Computed values

Na$_2$Tl$_2$CoF$_6$ (C2/m) / HSE06 hybrid DFT / magnitude of the largest Co magnetic moment within atomic spheres 2.66 μB
Cr$_2$SnTeO$_8$ (Cmmm) / HSE06 hybrid DFT / magnitude of the largest Cr magnetic moment within atomic spheres 2.45 μB
NaLi2CeI6 (R3) / HSE06 hybrid DFT / magnitude of the largest Ce magnetic moment within atomic spheres 1.01 μB
C$_{12}$H$_{24}$Ca$_2$CoN$_6$O$_{24}$ (P$\bar{1}$) / HSE06 hybrid DFT / magnitude of the largest Co magnetic moment within atomic spheres 2.65 μB
CuMgV$_2$O$_7$ (P2/c) / HSE06 hybrid DFT / magnitude of the largest Cu magnetic moment within atomic spheres 0.75 μB
CuGaCrO$_4$ (P4$_1$22) / HSE06 hybrid DFT / magnitude of the largest Cr magnetic moment within atomic spheres 2.45 μB / magnitude of the largest Cu magnetic moment within atomic spheres 0.76 μB
Ba2ZrIrO6 (Fm-3m) / HSE06 hybrid DFT / magnitude of the largest Ir magnetic moment within atomic spheres 0.48 μB
ThCoAs (P$\bar{3}$m1) / HSE06 hybrid DFT / magnitude of the largest Co magnetic moment within atomic spheres 1.42 μB / magnitude of the largest Th magnetic moment within atomic spheres 0.15 μB